DFT results

Q: What does DFT (r2SCAN) give for Ba₃Sn₂ [P4₃2₁2] (uniaxial strain ε = -0.5% along [001])?
A: The mean transverse strain ε_trans is 0.143 %.

Q: What does DFT (r2SCAN) give for nitratine (NaNO₃) (uniaxial strain ε = -1% along [112̄0])?
A: The mean transverse strain ε_trans is 0.397 %.

Q: What does DFT-PBE give for PtNiAl3 [P3m1] (+1.6% uniaxial strain along [1-100])?
A: The mean transverse strain ε_trans is -0.427 %.

Q: What does DFT-PBE give for MnNi₃ [P4/mmm] (uniaxial strain ε = +0.8% along [001])?
A: The mean transverse strain ε_trans is -0.295 %.

Task: estimate the PBE+D3(BJ) result for MoPtS₄ [P3̄m1] (uniaxial strain ε = -2% along [0001]).
Answer: mean transverse strain ε_trans 0.203 %

Q: What does DFT-PBE give for Ti₂CN [P3̄m1] (uniaxial strain ε = +1.5% along [0001])?
A: The mean transverse strain ε_trans is -0.250 %.

Task: estimate the DFT-PBE result for InAlN₂ [P3m1] (uniaxial strain ε = +3% along [0001]).
Answer: mean transverse strain ε_trans -0.647 %

Q: What does DFT-PBEsol give for Mn₂SSe [P6̄m2] (uniaxial strain ε = +2% along [11̄00])?
A: The mean transverse strain ε_trans is -0.199 %.

Task: estimate the DFT (r2SCAN) result for V5B2Si [I4/mcm] (+3% uniaxial strain along [110]).
Answer: mean transverse strain ε_trans -0.610 %

Task: estimate the DFT-PBE result for defect chalcopyrite ZnAl₂Se₄ (uniaxial strain ε = -3% along [001]).
Answer: mean transverse strain ε_trans 1.115 %

Task: estimate the DFT-PBEsol result for Si₂GeSn [P3m1] (uniaxial strain ε = -0.75% along [11̄00]).
Answer: mean transverse strain ε_trans 0.209 %

Task: estimate the DFT-PBE result for rutile GeO₂ (uniaxial strain ε = +0.75% along [110]).
Answer: mean transverse strain ε_trans -0.062 %

Q: What does DFT-PBEsol give for TiMoC [P3m1] (uniaxial strain ε = -0.5% along [0001])?
A: The mean transverse strain ε_trans is 0.108 %.

Q: What does DFT-PBEsol give for layered perovskite K₂MnF₄ (uniaxial strain ε = -0.75% along [110])?
A: The mean transverse strain ε_trans is 0.254 %.

Task: estimate the rVV10 result for WMo3Te8 [P-6m2] (+1% uniaxial strain along [1-100]).
Answer: mean transverse strain ε_trans -0.230 %

Q: What does DFT-PBEsol give for HfZr₃O₈ [P4̄m2] (uniaxial strain ε = +2% along [110])?
A: The mean transverse strain ε_trans is -0.367 %.